Simulation summary

The (11-20) surface plane of barium hexafluoronickelate(IV) (R-3m) (11.0 Å film) was studied in DFT-r2SCAN, where its specific surface energy equals 0.30 J/m².
Within EAM (force field), the (0001) surface plane of Ti4Al3 (P6_3/m) (11.2 Å film) is found to have a specific surface energy of 1.07 J/m².
The (11-20) surface plane of CsCO3 (R-3c) (5.9 Å film) was studied in BEEF-vdW (remark: doubtful: it includes the strain energy of another functional's geometry), where its specific surface energy equals 0.20 J/m².
The (010) surface plane of Ba4Sr3Ca2 (C2/m) (10.0 Å film) was studied in optB88-vdW (remark: doubtful: it includes the strain energy of another functional's geometry), where its specific surface energy equals 0.40 J/m².
The (10-10) surface plane of Sc6ZnTe2 (P-62m) (20.0 Å film) was studied in DFT-r2SCAN, where its specific surface energy equals 0.92 J/m².
The (100) surface plane of Ru2CuAl3 (P4/nmm) (8.5 Å film) was studied in DFT-HSE06 (remark: doubtful: it includes the strain energy of another functional's geometry), where its specific surface energy equals 2.00 J/m².
The (100) surface plane of FePd6Zn5 (C2/m) (13.0 Å film) was studied in HISS (remark: doubtful: it includes the strain energy of another functional's geometry), where its specific surface energy equals 1.30 J/m².
Within HSEsol, the (110) surface of MgLa2 (P4/mmm) (7.9 Å film) (remark: doubtful: it includes the strain energy of another functional's geometry) is found to have a specific surface energy of 0.81 J/m².
The (101) surface plane of Mg2Pt4Pd2B (I4/mmm) (13.9 Å film) was studied in DFT-r2SCAN, where its specific surface energy equals 1.72 J/m².
Within rVV10, the (110) surface plane of ordered RuGe0.5Sn0.5 (P4/mmm) (8.7 Å film) (remark: doubtful: it includes the strain energy of another functional's geometry) is found to have a specific surface energy of 1.14 J/m².
Within DFT-r2SCAN, the (001) surface plane of Sn4S5 (I4/m) (8.3 Å film) is found to have a specific surface energy of 0.26 J/m².
Within DFT-PBEsol, the (100) surface plane of K2CdGeSe4 (I-4) (11.3 Å film) is found to have a specific surface energy of 0.24 J/m².
The (10-11) surface plane of Ta12Cr (R-3m) (4.6 Å film) was studied in DFT-PBEsol, where its specific surface energy equals 2.63 J/m².
Within HISS, the (110) surface plane of Pt5Ge2 (C2/c) (9.9 Å film) (remark: doubtful: it includes the strain energy of another functional's geometry) is found to have a specific surface energy of 1.80 J/m².
The (110) surface plane of PbCO2Cl (C2/m) (12.4 Å film) was studied in DFT (LDA) (remark: doubtful: it includes the strain energy of another functional's geometry), where its specific surface energy equals 0.28 J/m².
Within DFT-PBEsol, the (010) surface plane of P4N6O (Pnnm) (3.4 Å film) is found to have a specific surface energy of 1.34 J/m².
Within DFT-r2SCAN, the (110) surface plane of Ba3Ag4Sn2 (C2/m) (8.9 Å film) is found to have a specific surface energy of 0.76 J/m².
Within DFT-r2SCAN, the (10-10) surface plane of YZr2N3 (P-3m1) (14.2 Å film) is found to have a specific surface energy of 2.77 J/m².
Within DFT-PBEsol, the (010) surface of FrAgS (Cmcm) (13.7 Å film) is found to have a specific surface energy of 0.22 J/m².
Within N12, the (100) surface plane of NbWMo (I4mm) (11.1 Å film) (remark: doubtful: it includes the strain energy of another functional's geometry) is found to have a specific surface energy of 3.71 J/m².
The (11-20) surface plane of MoZnInF6 (P312) (8.2 Å film) was studied in MACE-MPA-0 (machine-learned potential), where its specific surface energy equals 0.50 J/m².
Within PET-MAD-S 1.6 (machine-learned potential), the (110) surface plane of Hf2Ru (P4/mmm) (9.1 Å film) is found to have a specific surface energy of 2.17 J/m².
The (10-10) surface of Y2ZrZn3 (P-3m1) (16.8 Å film) was studied in HISS (remark: doubtful: it includes the strain energy of another functional's geometry), where its specific surface energy equals 1.40 J/m².
Within DFT-r2SCAN, the (001) surface plane of Ag2Zn3Ga2 (C2/m) (19.6 Å film) is found to have a specific surface energy of 0.68 J/m².
The (010) surface of Cu2SnS3 (Fdd2) (11.4 Å film) was studied in DFT-r2SCAN, where its specific surface energy equals 0.50 J/m².
Within DFT-PBEsol, the (010) surface plane of cobalt phosphosulfide (Pmn2_1) (13.1 Å film) is found to have a specific surface energy of 1.74 J/m².
Within SCAN+rVV10, the (101) surface of IrPtSn4 (P4/mmm) (14.8 Å film) (remark: doubtful: it includes the strain energy of another functional's geometry) is found to have a specific surface energy of 0.92 J/m².
Within HSEsol, the (010) surface plane of In2ZrTe3 (C2/m) (12.8 Å film) (remark: doubtful: it includes the strain energy of another functional's geometry) is found to have a specific surface energy of 0.53 J/m².
The (100) surface of RbCuCl3 (I4/mcm) (14.1 Å film) was studied in BEEF-vdW (remark: doubtful: it includes the strain energy of another functional's geometry), where its specific surface energy equals 0.15 J/m².
The (100) surface plane of Cd4FeOSe4 (I-4) (9.1 Å film) was studied in DFT-HSE06 (remark: doubtful: it includes the strain energy of another functional's geometry), where its specific surface energy equals 0.59 J/m².
Within r2SCAN+D3(BJ), the (001) surface plane of Ti4C2O (C2/m) (9.2 Å film) is found to have a specific surface energy of 2.75 J/m².
Within DFT-r2SCAN, the (111) surface plane of IrPt3 (Pm-3m) (13.5 Å film) is found to have a specific surface energy of 1.87 J/m².